Computed values

amorphous Ga-Zn oxide (Ga:Zn = 1:2), H atom (neighbours Ga at 1.54 Å (which has 3 O); nearest O at 2.68 and 2.73 Å; H at 2.07 Å) at an O vacancy holding two H (charge 0; as two H on metals; the missing O was bonded to 1 Ga and 3 Zn; nearest metals Zn at 2.0 Å, Ga at 2.2 Å, Zn at 2.3 Å, Zn at 2.3 Å and Ga at 3.3 Å) by DFT (r2SCAN) (remark: such values missed their lab check, which had only other elements; a learned potential made the glass) -> electric quadrupole coupling constant C_Q of the ²H nucleus 0.084 MHz, η_Q 0.04